Computed values

AlCMn₃ (space group #221) was studied in revPBE, where its density of states within about 0.2 eV of the Fermi energy equals 0.918 states/eV per atom, its spin polarization ratio near the Fermi energy equals -35.61 % and its maximum spin magnetic moment on a single atom equals 1.565 μB. As measured, it has an ordered moment of 1.25 μB (perovskite type, for Mn).